First-principles data

Pt-Pd-Ag-Ga compound PtPdAgGa [P4mm], neutral silver-on-platinum antisite defect, 32-atom simulation cell, with respect to the elemental phases
functional: PBEsol
formation energy E_f: 0.81 eV

calcium nickel nitride (CaNiN) [P4_2/mmc], palladium substituting for nickel, x_Pd = 25%
functional: rev-vdW-DF2
DOS near E_F (about ±0.4 eV): 0.484 states/eV per atom

Cd2ZnS2Te [Cm]
functional: PET-OMat-S (machine-learned potential)
bulk elastic modulus: 48 GPa

YSc4Pd5 [P4/mmm], (110) surface, 4.7 Å film
functional: PBEsol
surface energy: 1.23 J/m^2

CaCoMnGe2 [I-4m2], (100) surface, 5.9 Å film
functional: PBEsol
magnetic moment: 0.66 μ_B/atom

ScZrPSe [R3m], neutral phosphorus-on-selenium antisite defect, calculated in a cell of 52 atoms
functional: PBEsol
DOS near E_F (about ±0.4 eV): 0.328 states/eV per atom

Mg-Rh-Pt compound MgRh2Pt [P4/mmm], palladium substituting for rhodium, substituted fraction x = 1/16
functional: HSE06
substitution energy: -0.24 eV

Ru-Cu-Al compound RuCuAl4, slab model of the (100) surface, thickness ≈ 12 Å, In substituted for the outermost Al
functional: PBEsol
computed bandgap: 0.00 eV

Sc-Al compound Sc2Al [P6_3/mmc], indium substituting for aluminum, x_In = 16.7%
functional: LDA
DOS near E_F (about ±0.4 eV): 1.165 states/eV per atom

Ta2AuAl, (110) film, about 8 Å thick
functional: SG4
DOS near E_F (about ±0.2 eV): 0.798 states/eV per atom

HfNbSn2S8 [P3m1], Te substituting for S (site 7 of 8), 1 in 24
functional: optB86b-vdW
remark: doubtful: the cells may differ in a second way, such as a distortion that only some of them made, so their differences needn't come from the stated change
DOS near E_F (about ±0.4 eV): 0.229 states/eV per atom

Rb2Zn3O4 [C2/c], neutral Rb vacancy, 36-atom cell
functional: r2SCAN
remark: doubtful: the moment doesn't fit the electron count, so bands are partly filled on this k-mesh
total spin magnetic moment of the cell: 0.774 μB
largest local magnetic moment (spin contribution): 0.069 μB

Pt5SSe5Te4 [P3m1], P substituting for Se (site 2 of 5), 1 in 15
functional: r²SCAN+D3(BJ)
substitution energy: 0.21 eV

cobalt technetium chloride (CoTcCl6) [P-31m]
functional: MGGAC
largest local magnetic moment (spin contribution): 2.629 μB

4H hexagonal Ag(10-11) surface, film thickness 4.2 Å
functional: r²SCAN+D3(BJ)
surface energy: 1.28 J/m^2
measured: Ag (Fm-3m): mean surface energy = 1.14 J/m² (crystal-vapour)

Sc-Ni-Pt-Au compound Sc9Ni3PtAu5 [Cm], well-separated dopants
functional: MACE-MPA-0 (machine-learned potential)
energy change ΔE on forming the pair from isolated defects: -0.135 eV

Pt3TeS4Se, neutral Se-on-S antisite (site 2 of 2) in a sheet, 36-atom cell
functional: PBEsol
computed widest DOS gap near the Fermi level E_F: 1.417 eV
computed gap between the highest occupied and lowest unoccupied levels: 1.417 eV

α-PbCl2-type MnF2(0 0 1) surface, film thickness 6.9 Å
functional: vdW-DF2
remark: not the ground state
IP: 5.96 eV

praseodymium aluminum silicide (PrAl2Si2) [P-3m1], (10-11) facet, film thickness 6.4 Å
functional: PBEsol+SOC
computed bandgap: 0.00 eV

Hf2Nb2CN3(1 1 0) surface [P2/m], film thickness 5.3 Å
functional: HSE06
WF: 3.70 eV

SiO2 [Ibam], cadmium substituting for silicon (site 2 of 2), x_Cd = 8.33%
functional: HSE06
computed widest DOS gap near the Fermi level E_F: 4.648 eV
computed gap between the highest occupied and lowest unoccupied levels: 1.149 eV
total spin magnetic moment of the cell: 2 μB
largest local magnetic moment (spin contribution): 0.525 μB
measured: undoped SiO2 (amorphous): band gap = 8.9 eV (approximate)

gamma′-Ni3Al [Pm-3m], neutral carbon in an interstitial position, calculated in a cell of 32 atoms
functional: r2SCAN
largest displacement of a host atom: 0.075 Å

silver tin selenide (AgSn4Se5) [I4/m], (1 1 0) facet, film thickness 19.6 Å
functional: PBEsol+D3
computed bandgap: 0.00 eV

KAsF6 [C2/m], (010) surface, 3.8 Å film
functional: HSE06
surface energy: 0.06 J/m^2